DFT results

Within transition-state theory on optB88-vdW//r²SCAN+rVV10, the reaction Ru(tmm)(CO)3 → Ru(tmm)(CO)2* + CO (Ru(tmm)(CO)3 = tricarbonyl(trimethylenemethane)ruthenium) at a full inhibitor layer of (dimethylamino)trimethylsilane (bound by SiMe3(NMe2) + H* → SiC3H9* + C2H7N; 2.8 per nm²), less one molecule per cell, on amorphous SiO2 with 4.1 OH/nm² (cell footprint 1.45 nm², gas pressure set to 10 Pa) (remark: not checked against measurements; one patch of a glass that a learned potential made; the slab has a lower form; with estimated vibrations) is found to have an Ea(from adsorbed state, 250 °C) in the Arrhenius rate law of 1.79 eV, a log k (base 10, k in s⁻¹) for the surface reaction from the adsorbed state at 250 °C of -5.3, a log10 of the back-reaction rate constant in s⁻¹ at 250 °C of 8.6, an EA (Arrhenius) for volatile product desorption at 250 °C of 0.33 eV, a log10 of the first-order rate constant for desorption of the gaseous product in s⁻¹ at 250 °C of 12.0 and a log10 γ (γ = reaction probability per collision) at 250 °C of -15.8.

Within PBE0-D3(BJ)//ωB97X-D3(BJ), the gas-phase ion-pair formation e⁻ + SiI(NMe2) → SiI⁺ + NMe2⁻ + e⁻ (remark: not checked against measurements) is found to have a thermochemical threshold at 0 K of 10.70 eV.